Q: What does MACE-MPA-0 (machine-learned potential) give for 2H-SiC (No. 186)?
A: The energy relative to the Imm2 structure is -637.2 meV/atom.

Task: estimate the vdW-DF-cx result for rock-salt GeC (Fm-3m) (remark: doubtful: it includes the strain energy of another functional's geometry).
Answer: energy relative to the Imm2 structure 304.9 meV/atom